When LiLuO2 in R-3m is calculated with PBE0, the calculated band gap is 6.8 eV.
When LiO3 in Imm2 (compare: mixture) is calculated with PBE, the Eg (PBE) is 0.81 eV.